DFT results

| formula | symmetry | system | method | remark | result |
|---|---|---|---|---|---|
| LiNbO3-type zinc tin trioxide | #161 | - | r²SCAN | - | ΔHf -1.74 eV/atom |
| GeSe (germanium(II) selenide) | #59 | - | the study of doping limits (r2SCAN+rVV10, against HSE06's band edges) | - | p-type doping limit relative to the valence band maximum -0.60 eV |
| NiCu2ZnSb2 | #24 | - | RPBE | relaxed again to a volume 9% larger than its try's | hydrogen adsorption energy calculated with the RPBE functional 0.07 eV |
| Gd4Lu2Al9SiO23N | C2 | - | r²SCAN | - | ΔHf -3.42 eV/atom |
| CaPt3Ti4O12 | Im-3 | - | HSE06 | - | theoretical Eg^dir 1.94 eV; theoretical band gap including spin-orbit coupling 1.78 eV; ρ_calc 7.98 g cm⁻³; energy above the lowest-energy combination of other phases 135 meV per atom |
| Na2(NO2)(NO3) | C2 | - | r²SCAN | - | self-trapped hole (STH) binding energy 1.70 eV; energy of the self-trapped hole level above the valence band maximum 3.30 eV |
| KScHf3N5 | R3m | - | r²SCAN | - | G-modulus 112 GPa; Young's modulus 275 GPa |
| Li3Ba4ZrSi4 | #111 | - | r2SCAN+rVV10 | - | magnetic moment 0.00 μB per atom |
| Zn2InNbN4 | #31 | - | r2SCAN+rVV10 | - | volume 13.1 Å^3/atom |
| CsHfON | #24 | - | HSE06 | - | theoretical band gap 3.00 eV |
| Mg11CdZn12O24 | #164 | (10-12) face | band alignment in G0W0 (on r2SCAN's bands) | - | E_vac − E_VBM at the G0W0 level 6.32 eV; G0W0 electron affinity of the most stable surface 1.92 eV |
| WTeO6 | #148 | - | HSE06 | - | theoretical Eg^dir 3.89 eV |